At the evGW@r2SCAN level, AlTlZnSe$_3$Te (P1, triclinic) shows a calculated band gap of 1.53 eV. At the MACE-MPA-0 (machine-learned potential) level, PdPtGeSi (Pmn2$_1$, orthorhombic) shows a lowest zone-centre optic mode frequency (negative when imaginary) of 52.86 cm^-1. According to MACE-MPA-0 (machine-learned potential), intermetallic Pt$_5$Cu (Cmmm, orthorhombic) has a lowest zone-centre optic mode frequency (negative when imaginary) of 86.51 cm^-1. According to PBEsol, gallium indium aluminum nitride (GaIn$_2$AlN$_4$) (I$\bar{4}$, tetragonal) has a compression modulus of 163 GPa.